Computed values

a perfect crystal of fcc Au, pulled normal to (111) at 0 K with the lateral lattice held and no shear, in its smallest cell, which allows no slip
functional: DFT-r2SCAN
mean lateral stress σ_lat at the normal-stress peak, tension positive: 12.1 GPa